First-principles data

Compound	Symmetry	Theory	Inverse range of the dielectric screening [Å⁻¹]
KBaTiTaO6	R3m	a fit to the RPA's screening (on r2SCAN's bands)	1.43